When the (001) face of Si (space group C2/m, #12) (H-terminated 12.5 Å slab) is calculated with PET-MAD-S 1.6 (machine-learned potential), the surface energy referenced to the bulk and molecular H2 is 0.164 J/m2.
When the (001) face of ordered Si0.5Sn0.5 (space group Fmmm, #69) (H-terminated 21.9 Å slab) is calculated with SevenNet-0 (machine-learned potential), the surface energy referenced to the bulk and molecular H2 is 0.893 J/m2.
We ran r²SCAN on the (110) surface of SnGe3 (space group Imm2) (11.9 Å film, hydrogen-capped) and found that its surface energy referenced to the bulk and molecular H2 is 0.433 J/m2.
When the (010) face of ordered Sn0.5Ge0.25Si0.25 (space group Pm, #6) (H-terminated 10.6 Å slab) is calculated with r²SCAN, the surface energy referenced to the bulk and molecular H2 is 0.269 J/m2.
We ran DFT-LDA on the (10-11) face of 4H-Ge (space group P6_3/mmc, #194) (H-terminated 10.9 Å slab) (remark: doubtful: it includes the strain energy of another functional's geometry) and found that its surface energy referenced to the bulk and molecular H2 is 0.344 J/m2.
When the (110) surface of SnGe2 (space group Imma) (8.0 Å film, hydrogen-capped) is calculated with HSE (remark: doubtful: it includes the strain energy of another functional's geometry), the surface energy referenced to the bulk and molecular H2 is 0.336 J/m2.